DFT results

crystal	system	functional	remark	core-level Y 3d5/2 binding energy (from the vacuum level, calibrated to one measured line) [eV]
hydroxylated bixbyite Y2O3(111) surface with 3.1 bridging OH groups per nm²	surface Y atom (bonded to 6 O; 1.6 Å below the surface's top heavy atom; one of 13 alike)	r2SCAN ΔSCF on r2SCAN+rVV10 geometries	its lab check passed, but had no case like this; its calibration, in a metal, may not carry over; less sure for a transition metal in a compound	160.32
gaseous tris(cyclopentadienyl)yttrium (YCp3)	Y atom (bonded to 15 C), one molecule in free space	PBEsol ΔSCF on r2SCAN+rVV10 geometries	its lab check passed, but lacked some of these elements; its calibration, in a metal, may not carry over; less sure for a transition metal in a compound	162.54